First-principles data

According to optB88-vdW, La$_{2}$Pt$_{2}$Pd$_{2}$P$_{3}$ in I$\bar{4}$m2 has a D(E) averaged from about 0.2 eV below to about 0.2 eV above E$_{F}$ of 0.244 states/eV per atom. According to DFT (PBEsol), BaAg$_{2}$Si in R3m (fixed BaCu$_{2}$Si cell) has a D(E) averaged from about 0.2 eV below to about 0.2 eV above E$_{F}$ of 0.570 states/eV per atom and an average band velocity magnitude at E$_{F}$ of 4.945 10⁵ m/s. According to DFT (PBEsol), Co$_{2}$PtMn in Pmmm (remark: not the ground state) has a D(E) averaged from about 0.2 eV below to about 0.2 eV above E$_{F}$ of 1.593 states/eV per atom, an average band velocity magnitude at E$_{F}$ of 2.154 10⁵ m/s, a spin polarization ratio near the Fermi energy of 3.46 %, a largest atomic spin magnetic moment of 1.467 μB and a M$_{orb}$ for the most magnetic atomic species of 0.001 μB. According to rSCAN, ScTe$_{4}$ in P4/mcc (remark: doubtful) has a D(E) averaged from about 0.2 eV below to about 0.2 eV above E$_{F}$ of 0.356 states/eV per atom. At the DFT (PBEsol) level, Au$_{2}$AsBi in I$\bar{4}$2d shows a D(E) averaged from about 0.2 eV below to about 0.2 eV above E$_{F}$ of 0.501 states/eV per atom. At the DFT (PBEsol) level, BaSrNb$_{2}$O$_{6}$ in Imm2 (fixed BaSrTi$_{2}$O$_{6}$ cell) shows a D(E) averaged from about 0.2 eV below to about 0.2 eV above E$_{F}$ of 0.210 states/eV per atom. At the DFT (PBEsol) level, CdSe in P3$_{1}$21 shows a D(E) averaged from about 0.2 eV below to about 0.2 eV above E$_{F}$ of 0.012 states/eV per atom. At the vdW-DF3-opt2 level, cubic Pt$_{3}$Al ((110)-plane biaxial strain: +0.8%) shows a D(E) averaged from about 0.2 eV below to about 0.2 eV above E$_{F}$ of 0.698 states/eV per atom, an average band velocity magnitude at E$_{F}$ of 3.849 10⁵ m/s, an E$_{strain}$ of 2.229 meV atom⁻¹ and a mean in-plane normal stress in the tension-positive convention of 3.129 GPa.